First-principles data

crystal  case  functional  remark  result
Cu2O(100) with 5.6 bridging OH per nm² (a model of copper's native oxide)  (ethylcyclopentadienyl)(pyrrolyl)ruthenium adsorbed, 1.43 nm² cell  transition-state theory on rev-vdW-DF2//r2SCAN+rVV10  not checked against measurements  Arrhenius activation energy of molecular desorption (250 °C) 0.86 eV; log10 of the rate constant of molecular desorption in s⁻¹ (150 °C) 7.7; log10 of the rate constant of molecular desorption in s⁻¹ (250 °C) 9.7; log10 of the rate constant of molecular desorption in s⁻¹ (350 °C) 11.0; log10 of the rate constant of molecular desorption in s⁻¹ (450 °C) 11.9
gas-phase reaction MoOF4 + Si(OH)(CH3)(OSiH3)2 → Mo(OSi(CH3)(OSiH3)2)(OH)F4  second reactant: a molecular model of a silanol beside a methyl; surface modeled: a low-k organosilicate  transition-state theory with Eckart tunneling on ωB97M-V//ωB97X-D3(BJ)  not checked against measurements  log10 of the rate constant in cm³ molecule⁻¹ s⁻¹ (100 °C, high-pressure limit) -28.0; log10 of the rate constant in cm³ molecule⁻¹ s⁻¹ (200 °C, high-pressure limit) -25.7; log10 of the rate constant in cm³ molecule⁻¹ s⁻¹ (300 °C, high-pressure limit) -24.1; log10 of the rate constant in cm³ molecule⁻¹ s⁻¹ (400 °C, high-pressure limit) -23.0
gas-phase reaction SiH3OC(CF3)(CHC(CF3)(O)) → SiHOC(CF3)(CHC(CF3)(O)) + H2  -  transition-state theory on CCSD(T)//ωB97M-V with Lindemann falloff  the same calculation in ωB97M-V missed its lab check on main-group rates  log10 of the rate constant in s⁻¹ (300 °C, in 100 Pa of N2) -11.3
the gas-phase ion-pair formation e⁻ + Sn(iPr)(NMe2)2 → Sn(NMe2)2⁻ + iPr⁺ + e⁻  -  PBE0-D3(BJ)//ωB97X-D3(BJ)  not checked against measurements  thermochemical threshold energy at 0 K 7.51 eV
zinc-blende GeSi  Mn dopant on a Ge site (Mn_Ge)  HSE06 hybrid DFT  -  distance from the Mn atom to its nearest neighbour, Si (charge 0) 2.43 Å; displacement of the Mn atom from the lattice site (charge 0) 0.02 Å; distance from the Mn atom to its nearest neighbour, Si (charge -1) 2.41 Å; displacement of the Mn atom from the lattice site (charge -1) 0.05 Å; distance from the Mn atom to its nearest neighbour, Si (charge -2) 2.38 Å; displacement of the Mn atom from the lattice site (charge -2) 0.13 Å
a bilayer of MoSSe (S-Mo-Se from the bottom) on WSe2 in AbA CaC stacking  sites lettered from the bottom, anions in capitals, strained to a common lattice  RPA@PBEsol on r2SCAN+rVV10 geometries  not checked against measurements; sensitive to the layer spacing, which this method didn't relax  energy relative to AbA BcB stacking 12.22 meV per unit cell
alpha-AlF₃ (011̄2), 5-fold coordinated site  reaction AlBr2* + F* → Al vacancy + AlFBr2(g) at a top Al atom (originally bonded to 5 F), 1.92 nm² supercell  rev-vdW-DF2//r2SCAN+rVV10  not checked against measurements; a state may be metastable  desorption energy of the etch product 3.62 eV
a Ga dangling bond (backed by three As) with added F near the interface of Al2O3 on In0.5Ga0.5As(110)  1.1 Å into the In0.5Ga0.5As from interface 1, the upper (110) face of In0.5Ga0.5As against Al2O3  r2SCAN meta-GGA  one site in one model; the site was built around H, so may be tight; a lower structure may be missing; the passivant also bonds to other atoms; not checked against measurements  passivation reaction energy (negative if exothermic) exchanging atoms with F2 molecules (Fermi level at mid-gap of In0.5Ga0.5As) -4.56 eV; passivation reaction energy (negative if exothermic) from HF, releasing 1/2 H2 (Fermi level at mid-gap of In0.5Ga0.5As) -1.74 eV